Simulation summary

1. Fe10V9O30 (iron vanadium oxide) in P1: r2SCAN+U theoretical density 4.94 g cm⁻³, E_compound − E_competing phases 36 meV per atom
2. Zr2TiO6 (zirconium titanium oxide) in Pbcn: r2SCAN enthalpy of formation -3.59 eV per atom